formula; space group; case; functional; remark; result
HfCu; Pm-3m; -; DFT (LDA); -; "mean Fermi velocity 2.756 10⁵ m/s; largest spin moment on one atom 0.000 μB"
CrB-type SrSi; Cmcm; -; DFT-r2SCAN; doubtful; mean Fermi velocity 3.658 10⁵ m/s
Zn2GaNi; P4/mmm; +1% biaxial strain in the (001) plane; DFT-PBEsol; doubtful; mean Fermi velocity 6.878 10⁵ m/s
PdNi; P-6m2; -; revPBE; doubtful; mean Fermi velocity 1.865 10⁵ m/s
Ti2SiGe; C2/m; +2% biaxial strain in the (001) plane; DFT-PBE; doubtful; mean Fermi velocity 3.607 10⁵ m/s
W; Im-3m; -; SCAN; -; mean Fermi velocity 8.873 10⁵ m/s
CuAgCo; Imm2; at 6 GPa; DFT (LDA); -; "mean Fermi velocity 2.288 10⁵ m/s; spin polarisation near the Fermi level -76.34 %; largest spin moment on one atom 1.540 μB"
ScTaFe2; Fm-3m; on the lattice of TiTaFe2; PW91; -; "mean Fermi velocity 2.758 10⁵ m/s; largest spin moment on one atom 0.000 μB"
Eu2OTe; R-3m; +2.4% uniaxial strain along [11-20]; DFT-PBE; -; "mean Fermi velocity 1.436 10⁵ m/s; largest spin moment on one atom 6.601 μB; energy relative to the unstrained cell 1.567 meV/atom; uniaxial stress, positive in tension 0.893 GPa"
AgTe2Se; I4/mmm; -; WC; -; mean Fermi velocity 7.619 10⁵ m/s
CdSnSe2; P4/mmm; +2.4% uniaxial strain along [001]; DFT-PBE; doubtful; mean Fermi velocity 6.573 10⁵ m/s
RuHfN2; P-6m2; on the lattice of HfZrN2; PW91; doubtful; mean Fermi velocity 2.165 10⁵ m/s